Calculations on the (010) surface of Fe2Zr3Si4 [C2/m, #12] (7.8 Å film) with SevenNet-0 (machine-learned potential) yield a surface formation energy of 1.98 J m-2.
With GAM, we obtain for the (110) surface of Pb3Sn2S3Se2 [I4mm, #107] (5.9 Å film) (remark: doubtful: it includes the strain energy of another functional's geometry) a surface formation energy of 0.05 J m-2.
With HSE06, we obtain for the (11-20) surface of CaMg6Y2 [P6/mmm, #191] (13.5 Å film) (remark: doubtful: it includes the strain energy of another functional's geometry) a surface formation energy of 0.91 J m-2.
With PET-MAD-S 1.6 (machine-learned potential), we obtain for the (001) surface of MoAl [Fd-3m, #227] (9.3 Å film) a surface formation energy of 2.49 J m-2.
With r2SCAN+rVV10, we obtain for the (100) surface of MoRu2Ni [Imm2, #44] (8.1 Å film) (remark: doubtful: it includes the strain energy of another functional's geometry) a surface formation energy of 3.21 J m-2.
With PBEsol, we obtain for the (010) surface of TaNbMo2 [Cmm2] (11.4 Å film) a surface formation energy of 2.79 J m-2.
Calculations on the (10-11) surface of μ-phase Ta7Fe6 (8.4 Å film) with EAM (force field) yield a surface formation energy of 2.45 J m-2.
Calculations on the (11-20) surface of BaPd2Ga [R-3m, #166] (13.1 Å film) with PBEsol yield a surface formation energy of 0.94 J m-2.
With optPBE-vdW, we obtain for the (001) surface of NdY3S6 [P2_1/m, #11] (10.6 Å film) (remark: doubtful: it includes the strain energy of another functional's geometry) a surface formation energy of 1.03 J m-2.
With PET-OMat-S+D3(BJ) (machine-learned potential), we obtain for the (010) surface of In2Ga3P2Sb3 [Cm, #8] (8.5 Å film) a surface formation energy of 0.64 J m-2.
Calculations on the (001) surface of Ir2Rh [Immm, #71] (16.2 Å film) with PBEsol yield a surface formation energy of 3.59 J m-2.
Calculations on the (11-20) surface of TlSbTeO6 [P312, #149] (10.6 Å film) with r²SCAN yield a surface formation energy of 0.87 J m-2.
Calculations on the (0001) surface of Y2Pd6B [R-3m, #166] (9.3 Å film) with HSE12s (remark: doubtful: it includes the strain energy of another functional's geometry) yield a surface formation energy of 1.31 J m-2.
Calculations on the (001) surface of TlCO2H [Pnna] (11.7 Å film) with SevenNet-l3i5 (machine-learned potential) yield a surface formation energy of 0.16 J m-2.
With PET-OMat-S (machine-learned potential), we obtain for the (0001) surface of Pd2SnSe3 [P-3m1] (5.0 Å film) a surface formation energy of 0.26 J m-2.
Calculations on the (11-20) surface of C40 tantalum disilicide (3.2 Å film) with PET-MAD-S 1.6 (machine-learned potential) yield a surface formation energy of 2.04 J m-2.
With HSE06, we obtain for the (001) surface of Ni2SeTe2 [P-1, #2] (9.9 Å film) (remark: doubtful: it includes the strain energy of another functional's geometry) a surface formation energy of -0.07 J m-2.
With MACE-MPA-0 (machine-learned potential), we obtain for the (10-10) surface of Pd2Te3 [P-3m1] (7.1 Å film) a surface formation energy of 0.28 J m-2.
With HSE06, we obtain for the (001) surface of BaAgI3 [C2/m] (20.3 Å film) a surface formation energy of 0.14 J m-2.
With TM, we obtain for the (100) surface of PtPd6Ag2 [C2/m, #12] (12.4 Å film) (remark: doubtful: it includes the strain energy of another functional's geometry) a surface formation energy of 1.93 J m-2.
Calculations on the (100) surface of SrAu2AgGe [Imm2] (8.8 Å film) with PET-OMAD-S (machine-learned potential) yield a surface formation energy of 0.81 J m-2.
Calculations on the (11-20) surface of Y2CS [P6_3/mmc, #194] (7.3 Å film) with HSE06 yield a surface formation energy of 1.47 J m-2.
Calculations on the (010) surface of CsRbTlSb [Imm2] (12.4 Å film) with TM (remark: doubtful: it includes the strain energy of another functional's geometry) yield a surface formation energy of 0.26 J m-2.
Calculations on the (110) surface of Rb2Te5 [C2/m, #12] (20.2 Å film) with r²SCAN yield a surface formation energy of 0.14 J m-2.